elementary step Al(CH₃)₂BrCl* → Al(CH₃)BrCl* + CH₃* on Al₃Sc(111) with mixed Al/Sc termination | optB88-vdW//rev-vdW-DF2 (remark: this method puts whole depositions too far uphill) | energy change of the surface reaction, each species adsorbed on its own: -0.27 eV